Simulation summary

| Formula | Space group | Functional | Remark | Result |
|---|---|---|---|---|
| K2AgCl | Cmcm | r²SCAN | without LO-TO splitting | top zone-centre optical mode 170 cm⁻¹ |
| RhCo₃Ni₂Pt₆ | I4/mmm, no. 139 | mBEEF | doubtful: it includes the strain energy of another functional's geometry | ΔH_f -0.2 eV per atom |